Calculated properties

## ordered Ba<sub>0.75</sub>Sr<sub>0.25</sub>O [Pm-3m]
DD-r²SCANH with spin-orbit coupling results
bandgap difference (lowest direct − fundamental, DD-r2SCANH): 0.00 eV

## potassium indium tungstate [R-3]
HSE06 results
calculated smallest direct band-gap energy E<sub>g</sub>,dir: 6.04 eV